Calculated properties

Cs2RbGe3I9 (P-3m1, trigonal); PBE; bulk elastic modulus: 18 GPa
ordered In2S1.5Te1.5 (P2/m, monoclinic); PBE+D3(BJ); bulk elastic modulus: 35 GPa
ordered InP0.5As0.5 (Ima2, orthorhombic); GFN1-xTB (tight binding); bulk elastic modulus: 60 GPa
TiAl3 (Pmm2); PBE; bulk elastic modulus: 97 GPa; vs observed: TiAl3 (tI8, I4/mmm): bulk modulus 105.6 GPa (polycrystal, average of single-crystal constants)
ZrTaW2Mo4 (R-3m, rhombohedral); EAM (force field); bulk elastic modulus: 242 GPa
Pb5Ge11 (P3m1); LDA; bulk elastic modulus: 54 GPa
Ba2ZrRuO6 (Fm-3m, cubic); MACE-MPA-0 (machine-learned potential); bulk elastic modulus: 162 GPa
MnCo4Ni3 (P-4m2); MEAM (force field); bulk elastic modulus: 191 GPa